| formula | symmetry | case | method | remark | surface formation energy [J/m²] |
|---|---|---|---|---|---|
| AlMoSb(100) surface | I4mm, tetragonal | 8.6 Å thick film | HSEsol | doubtful: it includes the strain energy of another functional's geometry | 2.36 |